Calculated properties

- monoclinic HfO2 (P21/c), gold at an interstitial site (Au_i), net spin moment: 1 μB for charge +2, 0 μB for charge +1: HISS (remark: one charge is never the lowest (negative U); one vibration describes it poorly; such values missed their lab check) Huang-Rhys parameter for charge state +2, from the relaxed geometry of charge state +1 140, effective mode energy in charge state +2, one-dimensional +2/+1 configuration coordinate 13 meV, Huang-Rhys parameter for charge state +1, from the relaxed geometry of charge state +2 130, effective mode energy in charge state +1, one-dimensional +2/+1 configuration coordinate 13 meV, luminescence band width at 0 K for capture of an electron by the defect with charge +2 0.39 eV
- alpha-quartz SiO2 (P3221), As on Si's site next to interstitial H, net spin 1 μB at charge -1 and 0 μB at charge -2, in a metastable form at charge -2: hybrid DFT (HSE06) (remark: it has rearranged away from the named sites; one charge is never the lowest (negative U); the pair isn't bound at some charges; one vibration describes it poorly; such values missed their lab check) Huang-Rhys parameter for charge state -1, from the relaxed geometry of charge state -2 84, effective mode energy in charge state -1, one-dimensional -1/-2 configuration coordinate 17 meV, Huang-Rhys parameter for charge state -2, from the relaxed geometry of charge state -1 55, effective mode energy in charge state -2, one-dimensional -1/-2 configuration coordinate 18 meV, FWHM at 0 K of the luminescence from hole capture by a centre of charge -2 0.58 eV